At the DD-RSH-CAM level, Bi substituting for P (BiP) in In4AsP3 (space group P-43m, #215) (ordered alloy) shows a nearest-neighbour Bi–In distance, charge state 0 of 2.79 Å and a distance of the Bi atom from the lattice site, charge 0 of 0.01 Å.